Relaxed structures from a DFT study of Fe at the Σ5 (310)[001] symmetric tilt grain boundary in fcc Cu

They can include metastable forms and reference structures, such as a clean host or a free molecule. Learned potentials proposed many of the starting structures, and made any amorphous part.

A periodic cell (Cu159Fe, net moment 3.2 μB), relaxed in r2SCAN with the first 24 atoms held:
160
Lattice="7.1513 5.6536 0 -7.1513 5.6536 0 0 0 23.2678" pbc="T T T"
Cu 0.894 0.896 0
Cu -4.469 4.713 0
Cu -0.894 4.713 0
Cu 2.682 4.714 0
Cu -2.682 6.549 0
Cu 0.894 6.549 0
Cu 4.47 6.549 0
Cu -0.894 10.367 0
Cu -2.681 3.13 1.147
Cu 0.894 3.131 1.147
Cu -2.682 8.784 1.147
Cu 0.894 8.784 1.147
Cu -0.894 1.404 1.563
Cu -4.469 7.059 1.563
Cu -0.894 7.058 1.563
Cu 2.682 7.058 1.563
Cu -0.894 1.404 21.704
Cu -4.469 7.059 21.704
Cu -0.894 7.058 21.704
Cu 2.682 7.058 21.704
Cu -2.681 3.13 22.12
Cu 0.894 3.131 22.12
Cu -2.682 8.784 22.12
Cu 0.894 8.784 22.12
Cu -6.255 5.358 2.097
Cu -2.681 5.358 2.099
Cu 0.893 5.358 2.099
Cu 4.469 5.357 2.097
Cu -4.469 3.698 2.705
Cu -0.894 3.698 2.705
Cu 2.682 3.698 2.705
Cu -0.893 9.352 2.703
Cu 0.894 1.958 3.289
Cu -2.681 7.612 3.289
Cu 0.893 7.612 3.289
Cu 4.469 7.612 3.289
Cu -4.467 5.936 3.827
Cu -0.894 5.936 3.829
Cu 2.681 5.937 3.826
Cu 6.258 5.937 3.821
Cu -2.68 4.245 4.39
Cu 0.894 4.245 4.389
Cu 4.47 4.247 4.387
Cu 0.895 9.9 4.388
Cu -0.892 2.547 4.971
Cu 2.683 2.547 4.969
Cu -0.892 8.201 4.969
Cu 2.683 8.201 4.97
Cu 0.893 0.848 5.532
Cu -2.68 6.502 5.537
Cu 0.894 6.502 5.537
Cu 4.472 6.503 5.532
Cu -4.466 4.815 6.09
Cu -0.891 4.812 6.093
Cu 2.682 4.816 6.088
Cu -0.892 10.471 6.084
Cu -2.683 8.772 6.65
Cu -2.68 3.115 6.659
Cu 0.896 3.114 6.658
Cu 0.896 8.772 6.654
Cu -0.891 1.417 7.238
Cu -4.47 7.07 7.234
Cu -0.89 7.07 7.236
Cu 2.686 7.072 7.235
Cu -6.253 5.385 7.795
Cu -2.678 5.378 7.801
Cu 0.897 5.378 7.8
Cu 4.468 5.388 7.792
Cu -4.463 3.706 8.338
Cu -0.889 3.698 8.341
Cu 2.683 3.707 8.337
Cu -0.894 9.36 8.33
Cu 0.902 1.965 8.93
Cu -2.676 7.623 8.913
Cu 0.893 7.624 8.919
Cu 4.469 7.62 8.93
Cu -4.459 5.962 9.53
Cu -0.886 5.955 9.528
Cu 2.674 5.965 9.532
Cu 6.263 5.961 9.527
Cu 4.47 4.279 10.046
Cu -2.679 4.258 10.072
Cu 0.902 4.253 10.073
Cu 0.896 9.919 10.052
Cu -0.89 2.532 10.486
Cu 2.703 2.535 10.485
Fe -0.901 8.192 10.535
Cu 2.672 8.19 10.486
Cu 0.902 0.957 11.623
Cu -4.477 4.764 11.633
Cu -0.888 4.77 11.634
Cu 2.701 4.762 11.634
Cu -2.685 6.602 11.637
Cu 4.465 6.617 11.63
Cu -0.895 10.44 11.639
Cu 0.91 6.598 11.65
Cu -0.887 2.524 12.78
Cu 2.69 2.522 12.782
Cu -0.879 8.165 12.835
Cu 2.683 8.18 12.783
Cu -2.68 4.249 13.194
Cu 0.906 4.248 13.194
Cu 4.484 4.242 13.205
Cu 0.891 9.903 13.201
Cu -4.47 5.947 13.738
Cu -0.887 5.938 13.746
Cu 2.694 5.947 13.738
Cu 6.261 5.955 13.747
Cu 0.902 1.958 14.341
Cu 4.473 7.613 14.34
Cu -2.684 7.606 14.352
Cu 0.914 7.607 14.359
Cu -4.465 3.697 14.928
Cu -0.889 3.694 14.925
Cu 2.688 3.696 14.928
Cu -0.888 9.357 14.948
Cu -6.251 5.375 15.469
Cu -2.678 5.37 15.466
Cu 0.902 5.369 15.466
Cu 4.474 5.374 15.469
Cu -0.889 1.412 16.031
Cu -4.467 7.064 16.032
Cu -0.889 7.064 16.028
Cu 2.691 7.063 16.035
Cu -2.677 3.109 16.609
Cu 0.898 3.109 16.609
Cu -2.679 8.764 16.612
Cu 0.9 8.765 16.614
Cu -4.465 4.809 17.179
Cu -0.891 4.81 17.176
Cu 2.684 4.808 17.178
Cu -0.891 10.467 17.185
Cu 0.898 0.843 17.732
Cu -2.678 6.496 17.73
Cu 0.898 6.496 17.73
Cu 4.474 6.497 17.733
Cu -0.891 2.543 18.298
Cu 2.684 2.542 18.298
Cu -0.892 8.196 18.297
Cu 2.685 8.197 18.299
Cu -2.679 4.242 18.878
Cu 0.895 4.241 18.878
Cu 4.471 4.242 18.879
Cu 0.896 9.896 18.88
Cu -4.468 5.933 19.441
Cu -0.892 5.933 19.439
Cu 2.683 5.933 19.441
Cu 6.26 5.934 19.444
Cu 0.896 1.956 19.978
Cu -2.68 7.609 19.978
Cu 0.895 7.609 19.978
Cu 4.471 7.61 19.978
Cu -4.468 3.696 20.564
Cu -0.893 3.697 20.564
Cu 2.682 3.696 20.563
Cu -0.893 9.35 20.564
Cu -6.255 5.357 21.169
Cu -2.68 5.357 21.168
Cu 0.895 5.358 21.167
Cu 4.471 5.357 21.168

A periodic cell (Cu159Fe, net moment 3.3 μB), relaxed in r2SCAN with the first 24 atoms held:
160
Lattice="7.1513 5.6536 0 -7.1513 5.6536 0 0 0 23.2678" pbc="T T T"
Cu 0.894 0.896 0
Cu -4.469 4.713 0
Cu -0.894 4.713 0
Cu 2.682 4.714 0
Cu -2.682 6.549 0
Cu 0.894 6.549 0
Cu 4.47 6.549 0
Cu -0.894 10.367 0
Cu -2.681 3.13 1.147
Cu 0.894 3.131 1.147
Cu -2.682 8.784 1.147
Cu 0.894 8.784 1.147
Cu -0.894 1.404 1.563
Cu -4.469 7.059 1.563
Cu -0.894 7.058 1.563
Cu 2.682 7.058 1.563
Cu -0.894 1.404 21.704
Cu -4.469 7.059 21.704
Cu -0.894 7.058 21.704
Cu 2.682 7.058 21.704
Cu -2.681 3.13 22.12
Cu 0.894 3.131 22.12
Cu -2.682 8.784 22.12
Cu 0.894 8.784 22.12
Cu -6.257 5.357 2.098
Cu -2.682 5.358 2.099
Cu 0.895 5.358 2.099
Cu 4.47 5.357 2.098
Cu -4.469 3.698 2.704
Cu -0.893 3.699 2.702
Cu 2.682 3.698 2.704
Cu -0.893 9.351 2.705
Cu 0.896 1.957 3.287
Cu -2.681 7.612 3.29
Cu 0.894 7.611 3.289
Cu 4.47 7.611 3.287
Cu -4.468 5.936 3.827
Cu -0.892 5.935 3.827
Cu 2.683 5.935 3.826
Cu 6.259 5.935 3.826
Cu -2.68 4.244 4.388
Cu 0.895 4.244 4.388
Cu 4.472 4.244 4.388
Cu 0.895 9.898 4.388
Cu -0.891 2.547 4.963
Cu 2.685 2.546 4.969
Cu -0.891 8.199 4.971
Cu 2.684 8.2 4.969
Cu 0.896 0.848 5.533
Cu -2.679 6.5 5.536
Cu 0.896 6.501 5.536
Cu 4.472 6.501 5.532
Cu -4.466 4.813 6.088
Cu -0.89 4.813 6.09
Cu 2.685 4.813 6.088
Cu -0.889 10.467 6.089
Cu -2.677 3.113 6.654
Cu 0.895 3.113 6.653
Cu -2.678 8.769 6.657
Cu 0.896 8.769 6.656
Cu -0.889 1.418 7.231
Cu -4.465 7.07 7.236
Cu -0.889 7.069 7.237
Cu 2.686 7.071 7.235
Cu -6.252 5.384 7.792
Cu -2.679 5.376 7.799
Cu 0.9 5.376 7.799
Cu 4.473 5.385 7.791
Cu -4.461 3.702 8.334
Cu -0.888 3.696 8.337
Cu 2.682 3.702 8.332
Cu -0.888 9.357 8.343
Cu 0.903 1.969 8.924
Cu -2.676 7.612 8.92
Cu 0.9 7.613 8.918
Cu 4.471 7.621 8.924
Cu -0.888 5.936 9.515
Cu -4.462 5.96 9.529
Cu 2.683 5.96 9.529
Cu 6.264 5.969 9.526
Cu 4.47 4.261 10.036
Cu 0.902 9.916 10.044
Cu -2.683 4.258 10.073
Cu 0.906 4.258 10.076
Cu -0.889 2.537 10.486
Cu 2.697 2.535 10.484
Cu -0.885 8.149 10.481
Cu 2.678 8.188 10.484
Cu 0.891 0.956 11.621
Cu -4.484 4.769 11.632
Cu -0.89 4.776 11.633
Cu 2.713 4.768 11.633
Cu -2.689 6.595 11.629
Cu 0.912 6.592 11.633
Cu 4.481 6.618 11.629
Fe -0.9 10.353 11.639
Cu -0.887 2.533 12.781
Cu 2.691 2.529 12.782
Cu -0.893 8.14 12.786
Cu 2.679 8.186 12.783
Cu -2.682 4.255 13.191
Cu 0.906 4.255 13.189
Cu 4.468 4.251 13.231
Cu 0.901 9.911 13.221
Cu -4.466 5.955 13.739
Cu 2.684 5.956 13.738
Cu 6.258 5.968 13.745
Cu -0.889 5.93 13.754
Cu 0.901 1.965 14.344
Cu -2.68 7.606 14.347
Cu 0.899 7.61 14.345
Cu 4.471 7.621 14.344
Cu -4.463 3.699 14.933
Cu -0.889 3.692 14.93
Cu 2.679 3.697 14.935
Cu -0.89 9.353 14.922
Cu -6.254 5.381 15.473
Cu -2.68 5.372 15.468
Cu 0.9 5.373 15.467
Cu 4.471 5.382 15.475
Cu -0.891 1.416 16.038
Cu -4.467 7.066 16.032
Cu -0.891 7.066 16.029
Cu 2.685 7.068 16.032
Cu -2.677 3.111 16.614
Cu 0.894 3.111 16.615
Cu -2.678 8.767 16.609
Cu 0.895 8.767 16.609
Cu -4.468 4.811 17.18
Cu -0.892 4.811 17.178
Cu 2.684 4.811 17.18
Cu -0.893 10.464 17.177
Cu 0.896 0.845 17.733
Cu -2.679 6.499 17.73
Cu 0.896 6.499 17.73
Cu 4.472 6.5 17.733
Cu -0.893 2.545 18.305
Cu 2.684 2.544 18.298
Cu -0.893 8.197 18.296
Cu 2.683 8.198 18.299
Cu -2.681 4.244 18.879
Cu 0.895 4.244 18.879
Cu 4.471 4.243 18.878
Cu 0.894 9.896 18.878
Cu -4.469 5.934 19.441
Cu -0.893 5.935 19.44
Cu 2.683 5.934 19.441
Cu 6.258 5.933 19.441
Cu 0.896 1.957 19.98
Cu -2.68 7.611 19.977
Cu 0.894 7.611 19.977
Cu 4.47 7.611 19.979
Cu -4.47 3.697 20.564
Cu -0.894 3.699 20.566
Cu 2.682 3.697 20.564
Cu -0.894 9.349 20.563
Cu -6.256 5.358 21.168
Cu -2.681 5.358 21.168
Cu 0.896 5.359 21.168
Cu 4.471 5.358 21.168

A slab (Cu159Fe, net moment 3.1 μB), relaxed in r2SCAN with the first 24 atoms held:
160
Lattice="7.1513 5.6536 0 -7.1513 5.6536 0 0 0 35.08" pbc="T T F"
Cu -0.896 1.426 16.55
Cu -4.472 7.081 16.55
Cu -0.896 7.08 16.55
Cu 2.679 7.08 16.55
Cu -2.684 3.153 16.962
Cu 0.891 3.153 16.962
Cu -2.684 8.807 16.962
Cu 0.891 8.807 16.962
Cu 0.891 0.918 18.105
Cu -4.472 4.739 18.09
Cu -0.896 4.739 18.09
Cu 2.679 4.74 18.09
Cu -2.684 6.572 18.105
Cu 0.891 6.572 18.105
Cu 4.467 6.572 18.105
Cu -0.896 10.393 18.09
Cu -2.684 3.146 19.253
Cu 0.891 3.147 19.253
Cu -2.684 8.8 19.253
Cu 0.891 8.8 19.253
Cu -0.896 1.416 19.671
Cu -4.472 7.071 19.671
Cu -0.896 7.07 19.671
Cu 2.679 7.07 19.671
Cu -4.466 4.873 6.497
Cu -0.89 4.872 6.496
Cu 2.686 4.873 6.497
Cu -0.889 10.527 6.497
Cu 0.898 0.872 7
Cu -2.677 6.526 7
Cu 0.898 6.526 7
Cu 4.474 6.526 7
Cu -0.89 2.559 7.477
Cu 2.686 2.559 7.477
Cu -0.89 8.213 7.476
Cu 2.686 8.213 7.477
Cu -2.678 4.225 8.011
Cu 0.898 4.225 8.011
Cu 4.474 4.226 8.012
Cu 0.898 9.879 8.012
Cu -4.466 5.98 8.635
Cu -0.89 5.98 8.635
Cu 2.685 5.98 8.635
Cu 6.261 5.98 8.635
Cu 0.897 2.027 9.193
Cu -2.679 7.68 9.192
Cu 0.897 7.68 9.192
Cu 4.472 7.68 9.193
Cu -0.892 3.709 9.75
Cu 2.684 3.708 9.75
Cu -0.892 9.362 9.75
Cu -4.467 3.709 9.75
Cu -6.255 5.391 10.312
Cu -2.679 5.391 10.312
Cu 0.896 5.391 10.312
Cu 4.472 5.391 10.312
Cu -0.892 1.435 10.883
Cu -4.467 7.089 10.884
Cu -0.892 7.088 10.883
Cu 2.684 7.089 10.884
Cu -2.68 3.132 11.454
Cu 0.896 3.132 11.454
Cu -2.68 8.785 11.453
Cu 0.895 8.785 11.453
Cu -4.468 4.826 12.017
Cu -0.892 4.826 12.018
Cu 2.684 4.826 12.017
Cu -0.892 10.48 12.017
Cu 0.895 0.862 12.578
Cu -2.681 6.515 12.578
Cu 0.895 6.515 12.578
Cu 4.471 6.515 12.578
Cu -0.893 2.561 13.144
Cu 2.683 2.562 13.145
Cu -0.893 8.215 13.144
Cu 2.682 8.215 13.145
Cu -2.683 4.261 13.719
Cu 0.894 4.261 13.719
Cu 4.469 4.261 13.718
Cu 0.893 9.914 13.718
Cu -4.471 5.954 14.284
Cu -0.895 5.954 14.284
Cu 2.68 5.954 14.284
Cu 6.256 5.954 14.284
Cu 0.892 1.977 14.824
Cu -2.684 7.63 14.824
Cu 0.892 7.63 14.824
Cu 4.468 7.63 14.824
Cu -4.472 3.717 15.403
Cu -0.896 3.717 15.402
Cu 2.68 3.717 15.404
Cu -0.896 9.371 15.404
Cu -6.259 5.379 16.005
Cu -2.684 5.379 16.005
Cu 0.892 5.379 16.005
Cu 4.468 5.379 16.005
Cu -6.259 5.373 20.201
Cu -2.685 5.373 20.2
Cu 0.891 5.373 20.2
Cu 4.466 5.373 20.201
Cu -4.472 3.713 20.801
Cu -0.896 3.713 20.802
Cu 2.679 3.712 20.802
Cu -0.896 9.366 20.801
Cu 0.891 1.969 21.392
Cu -2.683 7.623 21.393
Cu 0.892 7.624 21.394
Cu 4.469 7.624 21.392
Cu -4.47 5.945 21.932
Cu -0.894 5.944 21.933
Cu 2.681 5.945 21.932
Cu 6.256 5.945 21.928
Cu -2.682 4.256 22.488
Cu 0.895 4.255 22.488
Cu 4.468 4.255 22.487
Cu 0.895 9.91 22.488
Cu -0.894 2.557 23.065
Cu 2.68 2.559 23.065
Cu -0.894 8.214 23.068
Cu 2.685 8.214 23.064
Cu 0.895 0.862 23.639
Cu -2.683 6.512 23.637
Cu 0.895 6.511 23.637
Cu 4.467 6.515 23.639
Cu -4.47 4.823 24.198
Cu -0.894 4.817 24.195
Cu 2.68 4.822 24.196
Cu -0.895 10.48 24.189
Cu -2.682 3.129 24.763
Cu 0.893 3.127 24.763
Cu -2.683 8.782 24.764
Cu 0.894 8.781 24.763
Cu -0.894 1.441 25.337
Cu -4.469 7.099 25.335
Cu -0.892 7.091 25.332
Cu 2.681 7.099 25.335
Cu -6.26 5.411 25.897
Cu -2.684 5.414 25.894
Cu 0.896 5.412 25.894
Cu 4.47 5.412 25.897
Cu -4.47 3.713 26.447
Cu -0.893 3.716 26.445
Cu 2.684 3.713 26.447
Fe -0.893 9.359 26.474
Cu 0.889 1.96 27.07
Cu -2.681 7.612 27.078
Cu 0.9 7.611 27.079
Cu 4.476 7.617 27.068
Cu -4.474 5.945 27.605
Cu -0.892 5.949 27.607
Cu 2.688 5.944 27.607
Cu 6.255 5.951 27.625
Cu -2.683 4.263 28.08
Cu 0.899 4.261 28.08
Cu 4.465 4.258 28.11
Cu 0.901 9.913 28.108
Cu -0.894 2.624 28.59
Cu 2.672 2.599 28.585
Cu -0.891 8.26 28.619
Cu 2.696 8.254 28.585

A slab (Cu159Fe, net moment 3.2 μB), relaxed in r2SCAN with the first 24 atoms held:
160
Lattice="7.1513 5.6536 0 -7.1513 5.6536 0 0 0 35.08" pbc="T T F"
Cu -0.896 1.426 16.55
Cu -4.472 7.081 16.55
Cu -0.896 7.08 16.55
Cu 2.679 7.08 16.55
Cu -2.684 3.153 16.962
Cu 0.891 3.153 16.962
Cu -2.684 8.807 16.962
Cu 0.891 8.807 16.962
Cu 0.891 0.918 18.105
Cu -4.472 4.739 18.09
Cu -0.896 4.739 18.09
Cu 2.679 4.74 18.09
Cu -2.684 6.572 18.105
Cu 0.891 6.572 18.105
Cu 4.467 6.572 18.105
Cu -0.896 10.393 18.09
Cu -2.684 3.146 19.253
Cu 0.891 3.147 19.253
Cu -2.684 8.8 19.253
Cu 0.891 8.8 19.253
Cu -0.896 1.416 19.671
Cu -4.472 7.071 19.671
Cu -0.896 7.07 19.671
Cu 2.679 7.07 19.671
Cu -4.465 4.874 6.497
Cu -0.89 4.873 6.497
Cu 2.686 4.873 6.497
Cu -0.89 10.527 6.497
Cu 0.898 0.873 7
Cu -2.677 6.527 7
Cu 0.899 6.527 7
Cu 4.474 6.527 7
Cu -0.89 2.56 7.477
Cu 2.686 2.56 7.477
Cu -0.89 8.214 7.477
Cu 2.686 8.214 7.477
Cu -2.678 4.226 8.012
Cu 0.898 4.226 8.012
Cu 4.474 4.226 8.012
Cu 0.898 9.88 8.012
Cu -4.466 5.981 8.635
Cu -0.89 5.981 8.635
Cu 2.685 5.981 8.636
Cu 6.261 5.981 8.635
Cu 0.897 2.027 9.193
Cu -2.679 7.681 9.193
Cu 0.897 7.681 9.193
Cu 4.473 7.681 9.193
Cu -4.467 3.709 9.75
Cu -0.892 3.709 9.75
Cu 2.684 3.709 9.75
Cu -0.891 9.363 9.75
Cu -6.255 5.392 10.312
Cu -2.68 5.392 10.312
Cu 0.896 5.392 10.312
Cu 4.472 5.392 10.312
Cu -0.892 1.436 10.884
Cu -4.467 7.089 10.884
Cu -0.891 7.089 10.884
Cu 2.684 7.09 10.884
Cu -2.68 3.132 11.454
Cu 0.896 3.132 11.454
Cu -2.68 8.786 11.454
Cu 0.896 8.786 11.453
Cu -4.468 4.827 12.017
Cu -0.892 4.827 12.017
Cu 2.683 4.827 12.017
Cu -0.892 10.48 12.017
Cu 0.895 0.862 12.578
Cu -2.681 6.516 12.578
Cu 0.895 6.515 12.578
Cu 4.471 6.516 12.579
Cu -0.893 2.562 13.145
Cu 2.682 2.562 13.145
Cu -0.893 8.216 13.144
Cu 2.682 8.216 13.145
Cu -2.683 4.261 13.718
Cu 0.893 4.261 13.718
Cu 4.469 4.261 13.718
Cu 0.894 9.914 13.718
Cu -4.471 5.954 14.284
Cu -0.896 5.954 14.284
Cu 2.68 5.954 14.285
Cu 6.256 5.954 14.285
Cu 0.892 1.977 14.824
Cu -2.683 7.631 14.825
Cu 0.892 7.631 14.824
Cu 4.468 7.631 14.825
Cu -4.472 3.718 15.404
Cu -0.896 3.717 15.404
Cu 2.679 3.718 15.403
Cu -0.896 9.371 15.403
Cu -6.259 5.379 16.005
Cu -2.683 5.379 16.006
Cu 0.892 5.379 16.005
Cu 4.468 5.379 16.005
Cu -6.261 5.372 20.201
Cu -2.685 5.374 20.201
Cu 0.891 5.372 20.201
Cu 4.467 5.372 20.2
Cu -4.47 3.713 20.8
Cu -0.898 3.712 20.801
Cu 2.68 3.712 20.803
Cu -0.897 9.365 20.804
Cu 0.893 1.969 21.393
Cu -2.683 7.623 21.394
Cu 0.891 7.623 21.393
Cu 4.468 7.624 21.39
Cu -4.469 5.945 21.933
Cu -0.894 5.943 21.933
Cu 2.68 5.945 21.929
Cu 6.258 5.945 21.93
Cu -2.682 4.253 22.49
Cu 0.89 4.253 22.486
Cu 4.469 4.254 22.491
Cu 0.898 9.907 22.485
Cu -0.893 2.562 23.067
Cu 2.683 2.558 23.069
Cu -0.894 8.211 23.068
Cu 2.68 8.216 23.066
Cu 0.896 0.859 23.637
Cu -2.682 6.51 23.639
Cu 0.891 6.512 23.637
Cu 4.468 6.514 23.63
Cu -4.47 4.822 24.199
Cu -0.894 4.821 24.199
Cu 2.677 4.823 24.194
Cu -0.89 10.475 24.193
Cu -2.682 3.122 24.766
Cu 0.897 3.128 24.765
Cu -2.681 8.78 24.77
Cu 0.89 8.781 24.764
Cu -0.892 1.439 25.333
Cu -4.471 7.094 25.339
Cu -0.892 7.092 25.338
Cu 2.678 7.094 25.333
Cu -6.26 5.408 25.898
Cu -2.682 5.41 25.894
Cu 0.896 5.408 25.898
Fe 4.47 5.41 25.916
Cu -4.467 3.711 26.445
Cu -0.895 3.709 26.445
Cu 2.68 3.709 26.458
Cu -0.887 9.36 26.457
Cu 0.884 1.951 27.069
Cu -2.679 7.603 27.08
Cu 0.907 7.604 27.069
Cu 4.469 7.612 27.085
Cu -4.475 5.939 27.61
Cu -0.886 5.938 27.609
Cu 2.681 5.94 27.637
Cu 6.26 5.94 27.635
Cu 0.892 4.246 28.088
Cu 4.473 4.238 28.117
Cu -2.68 4.266 28.087
Cu 0.9 9.9 28.088
Cu -0.894 2.608 28.59
Cu 2.67 2.58 28.586
Cu -0.877 8.233 28.587
Cu 2.683 8.264 28.591

A slab (Cu159Fe, net moment 3.1 μB), relaxed in r2SCAN with the first 24 atoms held:
160
Lattice="7.1513 5.6536 0 -7.1513 5.6536 0 0 0 35.08" pbc="T T F"
Cu -0.896 1.426 16.55
Cu -4.472 7.081 16.55
Cu -0.896 7.08 16.55
Cu 2.679 7.08 16.55
Cu -2.684 3.153 16.962
Cu 0.891 3.153 16.962
Cu -2.684 8.807 16.962
Cu 0.891 8.807 16.962
Cu 0.891 0.918 18.105
Cu -4.472 4.739 18.09
Cu -0.896 4.739 18.09
Cu 2.679 4.74 18.09
Cu -2.684 6.572 18.105
Cu 0.891 6.572 18.105
Cu 4.467 6.572 18.105
Cu -0.896 10.393 18.09
Cu -2.684 3.146 19.253
Cu 0.891 3.147 19.253
Cu -2.684 8.8 19.253
Cu 0.891 8.8 19.253
Cu -0.896 1.416 19.671
Cu -4.472 7.071 19.671
Cu -0.896 7.07 19.671
Cu 2.679 7.07 19.671
Cu -4.465 4.872 6.497
Cu -0.89 4.872 6.497
Cu 2.686 4.872 6.497
Cu -0.89 10.526 6.497
Cu 0.898 0.872 7
Cu -2.677 6.526 7.001
Cu 0.898 6.526 7
Cu 4.474 6.526 7
Cu -0.89 2.559 7.477
Cu 2.686 2.559 7.477
Cu -0.89 8.213 7.477
Cu 2.686 8.213 7.477
Cu -2.677 4.225 8.012
Cu 0.898 4.225 8.012
Cu 4.474 4.225 8.012
Cu 0.898 9.879 8.012
Cu -4.466 5.98 8.636
Cu -0.89 5.98 8.636
Cu 2.685 5.98 8.636
Cu 6.261 5.98 8.636
Cu 0.897 2.026 9.193
Cu -2.679 7.68 9.193
Cu 0.897 7.68 9.193
Cu 4.473 7.68 9.193
Cu -4.467 3.708 9.75
Cu -0.891 3.708 9.75
Cu 2.684 3.708 9.75
Cu -0.891 9.362 9.75
Cu -6.255 5.391 10.312
Cu -2.68 5.391 10.312
Cu 0.896 5.391 10.312
Cu 4.472 5.391 10.312
Cu -0.892 1.435 10.884
Cu -4.467 7.089 10.884
Cu -0.892 7.089 10.884
Cu 2.684 7.088 10.884
Cu -2.68 3.131 11.454
Cu 0.896 3.131 11.454
Cu -2.68 8.785 11.454
Cu 0.895 8.785 11.454
Cu -4.468 4.826 12.017
Cu -0.892 4.826 12.017
Cu 2.683 4.826 12.017
Cu -0.892 10.479 12.018
Cu 0.895 0.861 12.578
Cu -2.681 6.515 12.579
Cu 0.895 6.515 12.578
Cu 4.471 6.515 12.579
Cu -0.893 2.561 13.144
Cu 2.682 2.561 13.145
Cu -0.893 8.215 13.145
Cu 2.682 8.215 13.144
Cu -2.683 4.26 13.718
Cu 0.893 4.26 13.718
Cu 4.469 4.26 13.719
Cu 0.893 9.914 13.718
Cu -4.471 5.954 14.285
Cu -0.896 5.953 14.285
Cu 2.68 5.954 14.285
Cu 6.256 5.954 14.285
Cu 0.892 1.977 14.824
Cu -2.683 7.63 14.825
Cu 0.892 7.63 14.824
Cu 4.468 7.63 14.825
Cu -4.472 3.717 15.403
Cu -0.896 3.717 15.403
Cu 2.679 3.718 15.404
Cu -0.896 9.371 15.403
Cu -6.259 5.379 16.005
Cu -2.684 5.379 16.006
Cu 0.892 5.378 16.006
Cu 4.468 5.379 16.006
Cu -6.26 5.373 20.2
Cu -2.685 5.372 20.2
Cu 0.892 5.373 20.2
Cu 4.467 5.372 20.197
Cu -4.472 3.712 20.802
Cu -0.897 3.713 20.802
Cu 2.679 3.712 20.802
Cu -0.896 9.366 20.802
Cu 0.892 1.969 21.393
Cu -2.683 7.621 21.391
Cu 0.894 7.623 21.393
Cu 4.468 7.624 21.394
Cu -4.47 5.945 21.932
Cu -0.894 5.945 21.932
Cu 2.685 5.944 21.93
Cu 6.254 5.944 21.93
Cu -2.681 4.256 22.491
Cu 0.895 4.255 22.489
Cu 4.47 4.253 22.486
Cu 0.893 9.909 22.489
Cu -0.894 2.56 23.067
Cu 2.681 2.56 23.064
Cu -0.893 8.214 23.065
Cu 2.684 8.214 23.067
Cu 0.889 0.858 23.633
Cu -2.681 6.516 23.637
Cu 0.899 6.512 23.633
Cu 4.47 6.508 23.637
Cu -4.471 4.821 24.195
Cu -0.892 4.821 24.195
Cu 2.683 4.821 24.197
Cu -0.895 10.475 24.197
Cu -2.681 3.122 24.762
Cu 0.892 3.126 24.763
Cu -2.682 8.783 24.765
Cu 0.896 8.779 24.764
Cu -0.896 1.44 25.333
Cu -4.473 7.093 25.328
Cu -0.889 7.092 25.328
Cu 2.685 7.094 25.333
Cu -6.26 5.411 25.89
Cu -2.68 5.409 25.888
Cu 0.898 5.411 25.89
Cu 4.47 5.406 25.903
Cu -4.468 3.716 26.444
Cu -0.891 3.715 26.444
Cu 2.684 3.705 26.45
Cu -0.893 9.358 26.451
Cu 0.891 1.956 27.069
Fe -2.676 7.589 27.117
Cu 0.903 7.61 27.068
Cu 4.473 7.617 27.068
Cu -4.489 5.94 27.622
Cu -0.867 5.939 27.625
Cu 2.688 5.944 27.608
Cu 6.254 5.944 27.607
Cu 4.473 4.24 28.107
Cu -2.679 4.279 28.082
Cu 0.905 4.253 28.079
Cu 0.889 9.908 28.078
Cu -0.895 2.61 28.583
Cu 2.658 2.591 28.62
Cu -0.862 8.244 28.622
Cu 2.688 8.264 28.582
